Task: estimate the DD-RSH-CAM result for Li substituting for Cu in SrCuF4 (I4/mcm) (1 in 4).
Answer: calculated ε(lowest unoccupied) − ε(highest occupied) 2.935 eV, total spin magnetic moment of the cell 2 μ_B and largest atomic spin magnetic moment 0.917 μ_B

Task: estimate the DD-RSH-CAM result for Au at the Al position (Au_Al) in rhombohedral perovskite BiAlO3 (1 out of 8).
Answer: calculated ε(lowest unoccupied) − ε(highest occupied) 3.523 eV, total spin magnetic moment of the cell 2 μ_B and largest atomic spin magnetic moment 1.012 μ_B

Q: What does v2-sregTM give for Sb substituting for Ti in TiSnSe4 (P-3m1) (1 in 6)?
A: The calculated ε(lowest unoccupied) − ε(highest occupied) is 0.000 eV.

Task: estimate the DFT (PBEsol) result for vanadium at the Zr position in monoclinic zirconium oxide (1 out of 8).
Answer: calculated ε(lowest unoccupied) − ε(highest occupied) 0.343 eV

Q: What does SCAN+rVV10 give for Bi at the Te position (Bi_Te) in Cu2ZnSiS2Te2 (Fmm2) (1 out of 8)?
A: The calculated ε(lowest unoccupied) − ε(highest occupied) is 0.000 eV.

Q: What does HSE06 hybrid DFT give for a neutral vacant Ti site (Va_Ti) (site 1 of 2) in ordered Zr0.25Ti0.75O2 (P-4m2) (48-atom host supercell)?
A: The calculated ε(lowest unoccupied) − ε(highest occupied) is 0.775 eV, the total spin magnetic moment of the cell is 4 μ_B and the largest atomic spin magnetic moment is 0.825 μ_B.

Q: What does WC give for N substituting for O (site 1 of 2) in ScGe2TaO8 (I-4m2) (1 in 32)?
A: The calculated ε(lowest unoccupied) − ε(highest occupied) is 0.641 eV.

Task: estimate the DFT-LDA result for Y at the La position (Y_La) in lanthanum copper antimonide (La3Cu3Sb4) (I-43d) (1 out of 12).
Answer: calculated ε(lowest unoccupied) − ε(highest occupied) 0.193 eV

Q: What does AM05 give for Te at the Al position (Te_Al) in calcium titanate-type magnesium aluminum oxide (1 out of 12)?
A: The calculated ε(lowest unoccupied) − ε(highest occupied) is 0.530 eV.

Q: What does rVV10 give for Cl at the Se position (Cl_Se) (site 3 of 7) in ordered In0.25Ga0.75Se0.875S0.125 (P3m1) (1 out of 21)?
A: The calculated ε(lowest unoccupied) − ε(highest occupied) is 0.000 eV.

Task: estimate the HSE06 hybrid DFT result for Si at the P position (Si_P) (site 2 of 3) in Ga7N4P3 (R3m) (dopant: Si, 16.7%).
Answer: calculated ε(lowest unoccupied) − ε(highest occupied) 0.000 eV

Q: What does r2SCAN+D3(BJ)-ATM give for Ag at a substitutional site (Ag_Se) in trigonal elemental selenium (dopant: Ag, 3.7%) (remark: doubtful: a missing or small moment may come from starting with too little spin, or none)?
A: The calculated ε(lowest unoccupied) − ε(highest occupied) is 0.000 eV.

Q: What does MS0 give for a neutral vacant Mo site (Va_Mo) (site 2 of 3) in ordered W0.25Mo0.75S0.25Se1.75 (Pm) (24-atom host supercell)?
A: The calculated ε(lowest unoccupied) − ε(highest occupied) is 0.175 eV.

Task: estimate the DD-RSH-CAM result for Y at the Mg position (Y_Mg) in chalcopyrite magnesium silicon diphosphide (1 out of 10).
Answer: calculated ε(lowest unoccupied) − ε(highest occupied) 0.000 eV

Task: estimate the DFT-LDA result for a neutral vacant H site (Va_H) (site 4 of 4) in ZnN2H4Te (P21) (32-atom host supercell).
Answer: calculated ε(lowest unoccupied) − ε(highest occupied) 0.462 eV

Task: estimate the vdW-DF-C09 result for Al at the B position (Al_B) (site 3 of 5) in B5N3As2 (Cm) (dopant: Al, 6.67%).
Answer: calculated ε(lowest unoccupied) − ε(highest occupied) 0.000 eV